Calculated properties

Compound & Symmetry & System & Theory & Remark & Calculated first bright exciton energy (based on the G0W0 gap) [eV] \\
\hline
triclinic ZrMg$_{2}$Dy$_{4}$GeO$_{12}$ & P$\bar{1}$, triclinic & gap: G0W0 & the Bethe-Salpeter equation (on r2SCAN's bands, from G0W0's gap) & 4f levels left out & 6.02 \\
monoclinic Ba$_{2}$SbF$_{7}$ & P2$_{1}$/c, monoclinic & gap: G0W0 & the Bethe-Salpeter equation (on r2SCAN's bands, from G0W0's gap) & - & 6.05 \\
cubic CdNa$_{2}$F$_{4}$ & Fd$\bar{3}$m, cubic & gap: G0W0 & the Bethe-Salpeter equation (on r2SCAN's bands, from G0W0's gap) & - & 6.52 \\
monoclinic MgBr$_{2}$·6H$_{2}$O & C2/m, monoclinic & gap: G0W0 & the Bethe-Salpeter equation (on r2SCAN's bands, from G0W0's gap) & - & 6.63 \\
triclinic Ca$_{7}$Ge$_{4}$Cl$_{28}$ & P$\bar{1}$, triclinic & gap: G0W0 & the Bethe-Salpeter equation (on r2SCAN's bands, from G0W0's gap) & - & 5.01 \\
cubic SrO$_{2}$ & Pa$\bar{3}$, cubic & gap: G0W0 & the Bethe-Salpeter equation (on r2SCAN's bands, from G0W0's gap) & - & 4.12 \\
tetragonal AlMg$_{2}$AgS$_{4}$ & I$\bar{4}$2m, tetragonal & - & the Bethe-Salpeter equation (on r2SCAN's bands, from G0W0's gap) & - & 4.12 \\
tetragonal Sc$_{2}$Si$_{2}$O$_{7}$ & P4$_{3}$2$_{1}$2, tetragonal & gap: G0W0 & the Bethe-Salpeter equation (on r2SCAN's bands, from G0W0's gap) & - & 6.69 \\
orthorhombic BaTeF$_{6}$ & P2$_{1}$2$_{1}$2$_{1}$, orthorhombic & gap: G0W0 & the Bethe-Salpeter equation (on r2SCAN's bands, from G0W0's gap) & - & 6.36 \\
beta-SrBr2 & Fm-3m & gap: G0W0 & the Bethe-Salpeter equation (on r2SCAN's bands, from G0W0's gap) & - & 6.87 \\
monoclinic TiMgDy$_{2}$O$_{6}$ & P2$_{1}$/c, monoclinic & gap: G0W0 & the Bethe-Salpeter equation (on r2SCAN's bands, from G0W0's gap) & 4f levels left out & 4.83 \\
rhombohedral Ca$_{2}$InO$_{4}$H$_{3}$ & R3m, rhombohedral & gap: G0W0 & the Bethe-Salpeter equation (on r2SCAN's bands, from G0W0's gap) & - & 2.37 \\